thermal ALD of Ir on Ir(100) from Ir(CH2CHCH2)(CO)3, then NH3, doses: 10 Pa for 2 s then 100 Pa for 10 s, with 5 s purges; a mean-field microkinetic model on r2SCAN+rVV10//rev-vdW-DF2 (worse than guessing on published processes) (remark: this model missed its lab check; the precursor already loosens a ligand as it lands; the model has no sink for the precursor's carbon, so any that stays limits growth; no growth of Ir, with solid C favoured; that may be false, as this functional puts deposition too far uphill); net per-cycle Ir growth at 100 °C 0.00 atoms/nm²